NiCoPtAl3 (#99) by PET-OMat-S (machine-learned potential) -> atomic volume 12.8 Å³ per atom
Al5P3As2 (#44) by r2SCAN meta-GGA -> atomic volume 21.4 Å³ per atom
In4AlGaAs6 (#8) by GGA-PBEsol -> atomic volume 26.2 Å³ per atom
Cr2TaNbO8 (#44) by GGA-PBEsol -> atomic volume 10.7 Å³ per atom
Ce2ZrO6 (#164) by PET-OMat-S (machine-learned potential) -> atomic volume 12.8 Å³ per atom
Au3AsS3 (R3c) by GGA-PBEsol -> atomic volume 20.6 Å³ per atom
CoNi (R-3m) by MEAM (force field) -> atomic volume 11.0 Å³ per atom
SnCSi6 (#6) by GFN1-xTB (tight binding) -> atomic volume 19.5 Å³ per atom